First-principles data

Formula, Space group, Case, Theory, Remark, Lattice thermal conductivity κ_L at 300 K in the mass-only approximation for defect scattering [W m-1 K-1]
3C-SiC, #216, "Cl_C defect, N_defect = 1e20 cm^-3, charge state +1, free-carrier scattering omitted", HSE06 (partly with r2SCAN force constants) + T-matrix and Boltzmann transport, "the same calculation in r2SCAN missed its lab check on dopants that give free carriers; may not be converged in the phonon mesh; from a small supercell, whose images affect the defect strongly", 388